Computed values

formula  functional  result
ZnTe with dopant densities of 10^17 cm⁻³ for As and 10^17.4 cm⁻³ for O after growth at 1000 °C with anion share 0.2  Ours   (r2SCAN)  log10 of the holes per cm³ 18.08; log10 of the compensating charge per cm³ 12.93; supersaturation 0.349 eV
BAs grown in a hydrogen ambient (10^−1 bar, 850 °C, anion share 0.5) with Be at a doping level of 10^19.6 cm⁻³ and given a post-growth anneal at 700 °C  Ours   (r2SCAN)  log10 of the holes per cm³ 19.60; acceptor level 0.0464 eV; log10 of the solubility per cm³ 19.41; supersaturation 0.0882 eV
GaAs grown in a hydrogen ambient (10^−1 bar, 550 °C, anion share 0.52) with Be at a doping level of 10^19.25 cm⁻³ and given a post-growth anneal at 550 °C  HSE (33% exact exchange) defect energies in mass action  log10 of the holes per cm³ 19.25; supersaturation -0.0721 eV
CuI with dopant densities of 10^15.1 cm⁻³ for Li and 10^15 cm⁻³ for Cd after growth at 350 °C with anion share 1  VASP (PBEsol with hybrid band edges)  log10 of the holes per cm³ 19.48; acceptor level 0.150 eV; log10 of the compensating charge per cm³ 17.88; log10 of the solubility per cm³ 21.44; supersaturation -0.631 eV